Crystal	Symmetry	Functional	Result
ScYCTe	P63mc	r²SCAN	electrons per atom (filled shells, Y 4d) 2.0; electrons per atom (filled shells, Sc 3d) 1.7; electrons per atom (filled shells, C 2p) 3.5; band centre from the Fermi level (filled shells, C 2p) -1.84 eV; electrons per atom (filled shells, Te 5s) 1.7; band centre from the Fermi level (filled shells, Te 5s) -11.63 eV
C2H7BaO8P	P21/c	r²SCAN+rVV10	electrons per atom (filled shells, P 3p) 1.3; band centre from the valence band top (filled shells, P 3p) -4.95 eV; electrons per atom (filled shells, O 2p) 4.9; band centre from the valence band top (filled shells, O 2p) -3.10 eV
Ga3AuRh4	P4/mmm	r²SCAN	electrons per atom (filled shells, Rh 4d) 8.4; band centre from the Fermi level (filled shells, Rh 4d) -2.45 eV; electrons per atom (filled shells, Au 5d) 9.6; band centre from the Fermi level (filled shells, Au 5d) -4.53 eV; electrons per atom (filled shells, Ga 4s) 1.1; band centre from the Fermi level (filled shells, Ga 4s) -7.47 eV
Ru2CuBa3O9	C2/m	r²SCAN+U	electrons per atom (filled shells, Ba 5p) 5.9; band centre from the valence band top (filled shells, Ba 5p) -10.87 eV; electrons per atom (filled shells, Cu 3d) 9.1; band centre from the valence band top (filled shells, Cu 3d) -4.41 eV; electrons per atom (filled shells, Ru 4d) 5.6; band centre from the valence band top (filled shells, Ru 4d) -4.26 eV
BaLiKF4	Cmcm	r²SCAN	electrons per atom (filled shells, K 3p) 6.0; band centre from the valence band top (filled shells, K 3p) -9.72 eV; electrons per atom (filled shells, Ba 5p) 5.9; band centre from the valence band top (filled shells, Ba 5p) -8.59 eV; electrons per atom (filled shells, F 2p) 5.8; band centre from the valence band top (filled shells, F 2p) -0.95 eV
KCdZn2B2O6F	P-31c	r²SCAN	electrons per atom (filled shells, B 2p) 1.1; band centre from the valence band top (filled shells, B 2p) -4.37 eV; electrons per atom (filled shells, O 2p) 5.1; band centre from the valence band top (filled shells, O 2p) -2.89 eV; electrons per atom (filled shells, F 2p) 5.8; band centre from the valence band top (filled shells, F 2p) -3.59 eV
Np3AgRb4O12	Im-3m	r²SCAN+U	electrons per atom (filled shells, Np 5f) 3.6; band centre from the Fermi level (filled shells, Np 5f) -1.75 eV; electrons per atom (filled shells, O 2p) 4.6; band centre from the Fermi level (filled shells, O 2p) -2.37 eV
SnPdSr2O6	P21/c	r²SCAN	electrons per atom (filled shells, O 2p) 5.1; band centre from the valence band top (filled shells, O 2p) -2.28 eV